ωB97M-V//ωB97X-D3(BJ) predicts that the gas-phase dissociative electron attachment e⁻ + Pd(CO)2 → Pd(CO)⁻ + CO (remark: not checked against measurements) has a thermodynamic threshold (T = 0 K) of 1.00 eV.
r2SCAN+rVV10 predicts that calcium- and hafnium-codoped wurtzite AlN, with 25% and 25% of cation sites occupied, respectively (cell and ions relaxed to zero stress, single Al24Ca12Hf12N48 SQS cell) has a volume per cation site of 25.97 Å^3, a c/a ratio of 1.506 and an average internal parameter u of 0.4002.
rev-vdW-DF2 gives SiF4* ⟶ SiF3* + F* at the Ni-terminated (100) facet of δ-phase Ni2Si (lattice constants b < a < c) (remark: this method missed its lab check) an activation barrier relative to the adsorbed reactant of 0.87 eV and an Ea,app (from the gas-phase reactant) of 0.61 eV.
r2SCAN+rVV10//rev-vdW-DF2 predicts that solid Hf(C5Me5)(iPr-famd)Cl2 (molecular crystal, space group P212121, 4 formula units per primitive cell, hypothetical packing copied from the Zr analogue, an ordered model of a disordered crystal) (remark: the same calculation in rev-vdW-DF2 missed its lab check on differences between like compounds) has a static-lattice sublimation energy of 137.0 kJ mol⁻¹ and a ΔH_sub(298 K) estimated as ΔE_static − 2RT of 132.0 kJ mol⁻¹.
RPBE//rev-vdW-DF2 gives cyclo[CH2CHCHCHCHCH] adsorbed on Rh(111) precovered with 7.9 CO per nm² (lateral cell area: 1.01 nm²) (remark: the same calculation in rev-vdW-DF2 missed its lab check on clean surfaces) a formation energy relative to CH4(g) and H2(g) of 8.30 eV and a change in adsorption energy relative to the clean surface (positive = weaker binding) of 1.81 eV.
r2SCAN meta-GGA gives an O atom (bonded to 2 In and 1 Zn; 3.21 Å from the defect) at an O vacancy (charge 0; the missing O was bonded to 1 In, 1 Ga and 1 Zn; nearest metals In at 1.8 Å, Zn at 1.9 Å, Ga at 2.3 Å, In at 2.9 Å and In at 3.5 Å) in a-InGaZnO4 (remark: not checked against measurements; a learned potential made the glass; with the core hole its sign may differ) an initial-state O 1s core-level shift (CLS) from the mean O binding energy in the defect-free film of -0.52 eV and an initial-state oxygen 1s core-electron binding energy minus that of the same atom without the defect of 0.03 eV.
HSE06 ΔSCF on r2SCAN+rVV10 geometries gives a C atom (bonded to H, O and 2 C) of intact adsorbed iPrOH on a-HfO2 functionalized with OH at 6.7 groups/nm² (θ = 0.84 nm⁻²) (remark: not checked against measurements; one small patch, and a learned potential made the glass) a core-level C 1s binding-energy shift (relative to C bonded to H, O and 2 C in gaseous iPrOH) of -0.85 eV.
B3LYP-D4/C-PCM gives the first transition state in the aqueous cleavage of the Si-N bond of Si(NH2)2F-NHSiH3 (a cluster model of silicon nitride) by water (no further explicit waters, etchant at 1 mol/L, associative path; at this point: Si-O forms and H transfer) a silicon–nitrogen separation along the bond to the leaving group of 1.712 angstrom, an imaginary frequency magnitude of 1367 cm^-1, a Si-O distance (forming bond) of 2.169 angstrom and an angle between the forming bond and the leaving-group bond of 84 deg.
a collision-limit estimate on PBE0-D3(BJ) gives the gas-phase reaction Hf(NMe2)3(acac) → Hf(NMe2)2(acac) + NMe2 (acac: acetylacetonato) (remark: not checked against measurements) a log10 of the upper limit to the high-pressure-limit rate constant (s⁻¹) at 200 °C of -11.4, a log10 of the upper limit to the high-pressure-limit rate constant (s⁻¹) at 300 °C of -5.9 and a log10 of the upper limit to the high-pressure-limit rate constant (s⁻¹) at 400 °C of -2.0.
r2SCAN + T-matrix and Boltzmann transport gives the point defect B_Ge in germanium (Ge) (q = -1, defect density 1×10²⁰ cm⁻³, without phonon-carrier scattering) (remark: this method missed its lab check on dopants that give free carriers) a mean defect-induced phonon scattering rate at 0.5 THz of 0.0099 ns⁻¹, a mean defect-induced phonon scattering rate at 1 THz of 0.17 ns⁻¹, a mean defect-induced phonon scattering rate at 1.5 THz of 1.2 ns⁻¹, a mean defect-induced phonon scattering rate at 2 THz of 9.7 ns⁻¹, a mean defect-induced phonon scattering rate at 3 THz of 60 ns⁻¹ and a mean defect-induced phonon scattering rate at 4 THz of 80 ns⁻¹.
dielectric-dependent range-separated hybrid r2SCAN gives substitutional defect Mg_W in an unsupported 2H-WS2 sheet one monolayer thick a q_max (stable charge states) of 1 e and a stable charge state, min. of -2 e.
r2SCAN-D4/SMD//B3LYP-D4 with 12 explicit outer waters predicts that the reaction of [Co(H2O)6]²⁺ with C2H3N in water to give [Co(C2H3N)(H2O)5]²⁺ and H2O (ligand, in any protonation state: acetonitrile) (remark: the same calculation in ωB97M-V/SMD missed its lab check; the method's mean absolute error on like measurements is 1.9 log units) has a lg K for complex formation at 25 °C of 1.8.
HSE06-D3//r2SCAN+rVV10 predicts that 1,3-dimethylimidazol-2-ylidene adsorbed on Si(100)-(2×1), with one Cl on each dimer atom (molecularly adsorbed at 0.85 per nm²) (remark: not checked against measurements; a bond of the surface opens) has a ΔE_ads (negative means binding) of -1.10 eV.
DFT-LDA gives rutile-phase TiO2 doped substitutionally with 2 La in place of Ti and interstitially with 2 Li per 8 formula units (lowest arrangement found, stress-free, space group Ima2, the ideal rutile cell's axes a ≤ b, single domain at 0 K and fixed strain) (remark: the same calculation in r2SCAN+rVV10 missed its lab check; the cell is polar, so this may be a frozen ferroelectric's response; undoped rutile TiO2 comes out much too soft) an εr along b between E = −1 and +1 MV/cm of 37.5, an induced dipole moment per unit volume along b in a 1 MV/cm field of 3.23 μC/cm² and an energy stored per unit volume in a 1 MV/cm field parallel to b of 1.61 J/cm³.
r2SCAN+rVV10 gives the reaction Si-O + H2 → Si-H + H-O of one molecule with one Si-O bond in phosphosilicate glass (PSG) with P:Si = 1:8 (Si32P4O74 model) (product structure from scission of a representative 1.62 Å bond in a 137° Si–O–Si bridge, target Si originally bound to 4 O, departing O to 2 Si) (remark: the glass is a bond-switching model) a partial charge of the attacked silicon from Bader analysis of 3.11 e, a net atomic charge of the leaving O from Bader analysis of -1.50 e, a Bader charge of the molecule's attacking hydrogen of -0.64 e and a Bader charge on the transferred H atom of 0.68 e.
optB88-vdW//r2SCAN+rVV10 gives the reaction AlMe3 → C3H8Al* + H* (by C-H scission; AlMe3 = trimethylaluminium) on Cu2O(100) with 5.6 bridging OH per nm² (a model of copper's native oxide) (1.43 nm² cell) (remark: not checked against measurements) an adsorbed-product state energy with respect to the isolated reactants of -0.77 eV.
r2SCAN+rVV10 gives the point defect Ni_i in t-tellurium a Q_Bader(Ni), q = +1 of 0.15 e and a Q_Bader(Ni), q = 0 of 0.06 e.
ωB97M-V/SMD//B3LYP-D4 predicts that the aqueous cleavage of the Ga-O bond of Ga(OH)F(H2O)-OGa(OH)2(H2O) (a cluster model of Ga2O3) by H3PO4 (3 further explicit waters, etchant at 1 mol/L, an alternative to the lowest path found, a path on which the metal first binds the new group) (remark: this method missed its lab check; the metal has fewer neighbors than in many solids, so may react far more easily than its film; the metal may hold too few waters; ωB97M-V's barriers on metals are below measured ones; forms with a further bridge, which can be much lower, were left out) has a ΔG‡(25 °C, largest rise from reactants or any earlier minimum) of 50.7 kJ mol⁻¹.
r2SCAN ΔSCF on r2SCAN+rVV10 geometries predicts that an I atom (bonded to Hf; one of 4 alike) of intact adsorbed HfI4 on α-cristobalite SiO2 (101) with silanol number αOH = 4.9 nm⁻² (single silanols) (θ = 0.61 nm⁻²) (remark: not checked against measurements) has an I 3d5/2 binding energy shift relative to I bonded to Hf in gas-phase HfI4 of -1.06 eV, an I 3d5/2 initial-state shift vs. Hf-bound I in HfI4(g) of -0.45 eV and a screening term in ΔEB(I 3d5/2) relative to Hf-bound I in HfI4(g) of -0.61 eV.
r2SCAN with half a core hole predicts that an O atom (neighbours Ga at 1.88 Å (which has 4 O), Ga at 2.02 Å (5 O), In at 2.17 Å (6 O)) in amorphous In-Ga-Zn oxide (In:Ga:Zn = 1:3:2) (defect-free, quenched sample 3, 1 eV broadening, energy scale calibrated to ZnO's measured peak) (remark: not checked against measurements; a learned potential made the glass) has an O K-edge absorption intensity at the top of peak 1 of 2 (as a cross section) of 1.23 Mb and an O K-edge absorption cross section at the 2nd of 2 peaks of 0.93 Mb.
ωB97M-V/SMD//B3LYP-D4 predicts that the aqueous reaction in which the HO2⁻ anion oxidizes the germanium–silicon bond of the SiGe model cluster Ge(SiH3)2F-SiH3 (3 additional explicit water molecules, 1 M etchant, stepwise oxidation) (remark: this method missed its lab check) has a G_rel of the reactant complex (RC) at 25 °C, with the infinitely separated reactants set to zero of 7.7 kJ mol⁻¹, an IM1 Gibbs energy minus the sum of the isolated reactant Gibbs energies (bond unbroken, T = 25 °C) of -11.5 kJ mol⁻¹, a Gibbs free energy change ΔG on going from the separated reactants to the second TS (Ge–Si scission) at 25 °C of 11.6 kJ mol⁻¹, a free-energy change at 25 °C from the separated reactants to the second intermediate (in which the bond is broken and the site left vacant) of -18.9 kJ mol⁻¹, a Gibbs energy of the third transition state relative to the separated reactants (Ge-O forms and O-O breaks, 25 °C) of 15.9 kJ/mol and a product-complex free energy at 25 °C, referenced to the free reactants of -460.9 kJ mol⁻¹.
r2SCAN-D4//ωB97X-D3(BJ) gives the gas-phase dissociative electron attachment e⁻ + BiPh2 → BiPh + Ph⁻ (remark: not checked against measurements) a thermodynamic threshold (T = 0 K) of 1.20 eV.
r2SCAN-D4//ωB97X-D3(BJ) gives the gas-phase dissociative ionization e⁻ + aniline → C6H6N⁺ (SMILES [NH]c1ccccc1) + H + 2 e⁻ a thermodynamic threshold (T = 0 K) of 11.85 eV.
HSE06-D3(BJ)//r2SCAN+rVV10 gives the reaction [C5HF6O2]* + Ru(tmm)(CO)3 → [C5HF6O2]Ru(tmm)(CO)2* + CO (Ru(tmm)(CO)3 = tricarbonyl(trimethylenemethane)ruthenium) at a full inhibitor layer of hexafluoroacetylacetone (enol) (bound by Hhfac + NH2* → C5HO2F6* + NH3; 1.7 per nm²) on amorphous Si3N4, surface groups: 4.3 NH2/nm² + 4.3 NH/nm² (slab cell with a surface area of 1.16 nm²) (remark: not checked against measurements; its edge-sharing tetrahedra may be unusually reactive; one patch of a glass that a learned potential made; the slab has a lower form) a saddle-point energy relative to the isolated reactants of 1.76 eV, a barrier height measured from the adsorbed state of 2.21 eV, an adsorbed-product state energy with respect to the isolated reactants of 1.45 eV and a reaction energy from the separated reactants to the separated products of 1.45 eV.
r2SCAN+rVV10 gives the ligand transfer F* + SiHCl(CH3)2 → H* + SiFCl(CH3)2, which hands H to a top In atom (originally bonded to 3 O and 3 F) on fluorinated bixbyite In2O3(111), with 3.4 F per nm² (1.78 nm² cell) (remark: not checked against measurements) a pre-reaction adsorption energy, negative for a bound state of -0.53 eV, a reaction energy from the separated reactants to the separated products of 0.19 eV, an E(adsorbed products) − E(separated reactants) of -0.47 eV and a product desorption energy of 0.67 eV.
LC-ωPBE gives a silicon dangling bond back-bonded to three oxygen atoms near the interface of SiO2 with Si(110) (4.3 Å into the amorphous SiO2 from interface 2, total charge 0, reaction: Si• + H2 → Si-H + H) (remark: one path at one site in one model; the products have a lower arrangement; the same calculation in HSE06 missed its lab check) a back-reaction barrier, Eb,rev of 0.17 eV.
CCSD(T)//ωB97X-D3(BJ) gives the process SnCl2Br2(g) + e⁻ → SnCl2Br(g) + Br⁺(g) + 2e⁻ (remark: not checked against measurements) a thermodynamic threshold (T = 0 K) of 14.70 eV.
PBEsol (partly with r2SCAN force constants) + T-matrix and Boltzmann transport gives Au on Al's site in alpha-Al2O3 (R-3c) (charge -2, Au relaxed off the site, no free-carrier scattering, 1e20 defects/cm³) (remark: the same calculation in r2SCAN missed its lab check on dopants that give free carriers; the defect's scattering is probably a little low) a 300 K lattice thermal conductivity k⊥c of 22.6 W/m-K and a lattice contribution to the thermal conductivity in the c direction at 300 K of 23.5 W/m-K.
r2SCAN meta-GGA gives the point defect Bi_Ga in β-gallium oxide (net charge 0, at the Ga lattice position having 6 O atoms 1.94 to 2.07 Å away) an average Bader charge of 3 O atoms 2.2 Å from the defect center of -1.29 e, an O Bader charge (one atom, 2.3 Å from the defect center) of -1.31 e, an average Bader charge of 2 O atoms 2.4 Å from the defect center of -1.30 e, an O Bader charge (one atom, 3.1 Å from the defect center) of -1.30 e, an average Bader charge of 2 Ga atoms 3.2 Å from the defect center of 2.00 e and a mean Bader charge on the 2 Ga atoms in the lower-valued of 2 groups at 3.3 Å from the defect centre of 1.90 e.
one-shot HSE06 on r2SCAN+rVV10 orbitals and geometries gives a free-standing (001) film of 8 cation layers cut from monoclinic (P21/c) ZrO2 (with 2 H2O taken up on each face per 27 Å² cell) (remark: not checked against measurements; sensitive to the arrangement of H; the k-mesh can miss a band edge) a mean ionization potential (IP) of the top and bottom surfaces of 7.17 eV, a mean electron affinity of the two faces of 1.81 eV and a theoretical band gap (counting any surface states) of 5.37 eV.
RPBE on rescaled r2SCAN geometries predicts that the neutral point defect v_Al in tetragonal copper dialuminide (CuAl2) (I4/mcm, #140) (μ_Al taken from the elemental phase) (remark: not checked against measurements) has an E_f of 1.31 eV.
rev-vdW-DF2 gives CH3 overlayer on Cu(111) (lateral cell area: 0.9 nm²) a surface work function at 8.9 adsorbates/nm² of 4.43 eV, an average net Bader charge on each adsorbate at 8.9 nm^-2 of -0.29 e, a surface work function at 10.0 adsorbates/nm² of 4.45 eV and an average net Bader charge on each adsorbate at 10.0 nm^-2 of -0.28 e.